Simulation summary

[PET-MAD-S 1.6 (machine-learned potential)] MgZnAgF5 (space group Cmc21): shear modulus (VRH average) = 24.88 GPa, Hill-averaged Young's modulus = 67.05 GPa, maximum zone-centre phonon frequency ω_max of the modelled cell = 515.2 cm^-1, mixing energy relative to Mg2AgF5 and Zn2AgF5 in the Cmcm structure = 2.164 meV/atom, νH = 0.347, longitudinal sound speed in the polycrystalline material = 4.695 km/s
[PET-OMat-S (machine-learned potential)] Co7Cu3 (space group P3m1): shear modulus (VRH average) = 74.81 GPa, Hill-averaged Young's modulus = 195.4 GPa, C11 = 287.1 GPa, C12 = 132.8 GPa, C13 = 90.86 GPa, C33 = 308.9 GPa
[SevenNet-0 (machine-learned potential)] AgCu3Zn4 (space group R-3m): shear modulus (VRH average) = 16.30 GPa, Hill-averaged Young's modulus = 46.38 GPa, maximum zone-centre phonon frequency ω_max of the modelled cell = 206.1 cm^-1, mixing energy relative to ZnAg and ZnCu in the Fd-3m structure = 13.66 meV/atom, νH = 0.423, longitudinal sound speed in the polycrystalline material = 3.836 km/s
[MACE-MPA-0 (machine-learned potential)] NaSi5Ge (space group Cmc21) (remark: doubtful: it relaxed to a cell whose proportions differ from the given one's by over 8%): shear modulus (VRH average) = 31.97 GPa, Hill-averaged Young's modulus = 81.81 GPa, maximum zone-centre phonon frequency ω_max of the modelled cell = 349.4 cm^-1, mixing energy relative to NaSi6 and NaGe6 in the Cmcm structure = 1.991 meV/atom, νH = 0.279, longitudinal sound speed in the polycrystalline material = 6.077 km/s
[SevenNet-0+D3(BJ) (machine-learned potential)] Sb2S2Te (space group R3m): shear modulus (VRH average) = 9.87 GPa, Hill-averaged Young's modulus = 27.18 GPa, C11 = 56.05 GPa, C12 = 31.73 GPa, C13 = 27.60 GPa, C33 = 46.71 GPa
[GGA-PBEsol] ordered Cd0.75Hg0.25S (space group Amm2): shear modulus (VRH average) = 8.74 GPa, Hill-averaged Young's modulus = 24.91 GPa, mixing energy relative to HgS and CdS in the P42/mnm structure = 3.060 meV/atom, νH = 0.426, longitudinal sound speed in the polycrystalline material = 3.582 km/s, polycrystalline transverse sound velocity = 1.289 km/s
[EAM (force field)] Mo4W3Ta2 (space group P-3m1): shear modulus (VRH average) = 117.5 GPa, Hill-averaged Young's modulus = 306.3 GPa, C11 = 417.6 GPa, C12 = 180.9 GPa, C13 = 178.3 GPa, C33 = 420.1 GPa
[MACE-MPA-0+D3(BJ) (machine-learned potential)] LuS2 (space group C2/m): shear modulus (VRH average) = 32.20 GPa, Hill-averaged Young's modulus = 85.88 GPa, νH = 0.334, longitudinal sound speed in the polycrystalline material = 4.536 km/s, polycrystalline transverse sound velocity = 2.268 km/s, Debye temperature derived from elastic moduli = 273.9 K
[PET-MAD-S 1.6 (machine-learned potential)] AlRh2W (space group P4/mmm): shear modulus (VRH average) = 118.3 GPa, Hill-averaged Young's modulus = 300.0 GPa, C11 = 416.0 GPa, C12 = 93.34 GPa, C13 = 154.6 GPa, C33 = 302.4 GPa
[PET-OMAD-S+D3(BJ) (machine-learned potential)] SnHfS4 (space group C2/c): shear modulus (VRH average) = 25.85 GPa, Hill-averaged Young's modulus = 64.51 GPa, νH = 0.248
[SevenNet-l3i5 (machine-learned potential)] GaAl3Cu8Y2 (space group P-4m2): shear modulus (VRH average) = 34.75 GPa, Hill-averaged Young's modulus = 94.36 GPa, maximum zone-centre phonon frequency ω_max of the modelled cell = 466.1 cm^-1, mixing energy relative to YCu4Al2 and YCu4Ga2 in the I4/mmm structure = -5.015 meV/atom, νH = 0.358, longitudinal sound speed in the polycrystalline material = 4.878 km/s
[GGA-PBEsol] Ga2Al4P3Sb3 (space group P-4m2): shear modulus (VRH average) = 36.75 GPa, Hill-averaged Young's modulus = 93.12 GPa, C11 = 124.2 GPa, C12 = 26.65 GPa